Computed values

| Crystal | System | Method | Remark | Segregation energy from substitutional solution in the CoSi2 bulk (negative when the solute is bound) [eV] |
|---|---|---|---|---|
| Zn replacing Si at the coincidence-lattice interface between Si-terminated CoSi2(111) and Ta-terminated TaN(0001) in the WC structure | solute on the most compressed Si site, one per 0.86 nm², 7:12 cell match, 10.9° rotation, TaN strain -2.2% and -2.2% | r2SCAN | not checked against measurements; an idealized interface, with no sites tried inside the TaN | -0.14 |